O-covered Ir(111) (0.25 ML, fcc sites, 2×2), surface Ir atom (bonded to 9 Ir, and to Co of the adsorbate; 1.2 Å below the adsorbate-free surface's top heavy atom; one of 2 alike) beside intact adsorbed CoCp(CO)2, coverage 0.98 per nm² | r2SCAN on r2SCAN+rVV10 geometries (remark: partly dissociated, with a bond stretched by over 18%; at best metastable, as a reacted form is lower; a bond of the surface opens) | Bader charge of Ir (ground state): -0.04 e | Bader charge of Ir (with the core hole, counting its charge): -0.20 e
Ir at an Ti site in a-TiN, mean over sites | r²SCAN (remark: a learned potential made the glass) | Bader charge of Ir: -0.06 e | Bader volume of Ir: 18.9 Å³ | magnetic moment of Ir: 0.0 μB | distance from Ir to its nearest atom: 2.02 Å